First-principles data

At the PBE level, α-WO3 (P4/ncc) shows an energy relative to the Pbcm structure of 5.02 meV/atom.